{"formula": "NH2 adsorbed on Ru(0001) precovered with 11.8 O per nm²", "case": "1.02 nm² cell", "xc": "r²SCAN+rVV10//rev-vdW-DF2", "remark": "the same calculation in rev-vdW-DF2 missed its lab check on clean surfaces", "formation energy w.r.t. NH₃(g) + H₂(g) [eV]": -0.33, "change in adsorption energy relative to the clean surface (positive = weaker binding) [eV]": 0.48}
{"formula": "adsorbate cyclo[CCCH₂CHCHCCHCH] on an IrAl(110) slab with Al and Ir both in the terminating layer", "xc": "r²SCAN+rVV10//rev-vdW-DF2", "remark": "the same calculation in rev-vdW-DF2 missed its lab check", "formation energy w.r.t. CH₄(g) + H₂(g) [eV]": 10.08}
{"formula": "CH3CH(CH3)O adsorbed on Si-terminated C54-TiSi2(111)", "xc": "rev-vdW-DF2", "remark": "this method missed its lab check", "E_form (ref. CH₄(g), H₂O(g), H₂(g)) [eV]": 0.98}
{"formula": "SiI₂OCH(CH₂N(CH₃)₂)(CH₃) fragment on the NiSi₂(111) surface terminated by Si", "xc": "rev-vdW-DF2", "remark": "this method missed its lab check", "formation energy (against CH4(g), NH3(g), H2O(g), SiH4(g), HI(g) and H2(g)) [eV]": 0.46}
{"formula": "SiHCl₂* on Rh(211)", "xc": "RPBE//rev-vdW-DF2", "remark": "the same calculation in rev-vdW-DF2 missed its lab check; some starts fell apart, so it may be short-lived", "E_form (ref. HCl(g), SiH₄(g), H₂(g)) [eV]": -2.58}
{"formula": "CN on Si/Ti-terminated Ti₅Si₃(0001)", "xc": "rev-vdW-DF2", "remark": "this method missed its lab check; the program warned about an electronic state", "E_form (ref. CH₄(g), NH₃(g), H₂(g)) [eV]": 0.24}
{"formula": "Ti(cyclo[CCHCHCHCH]) adsorbed on N/Ti-terminated TiN(100)", "xc": "r²SCAN+rVV10//rev-vdW-DF2", "remark": "the same calculation in rev-vdW-DF2 missed its lab check", "formation energy relative to Ti(s), CH₄(g) and H₂(g) [eV]": 6.28}
{"formula": "O-site N dopant in amorphous InGaZnO (In/Ga/Zn = 1/2/1)", "case": "at an O site originally bonded to Ga at 1.84 Å, Zn at 1.88 Å, Ga at 1.88 Å, Fermi level at the conduction band minimum, against ½N2 and ½O2", "xc": "HISS", "remark": "a learned potential made the glass; not checked against measurements, and a related check on crystals missed; a single hole may be bound too weakly; one site in one model; may include the glass's own relaxation", "defect formation energy, q = 0 [eV]": 4.37}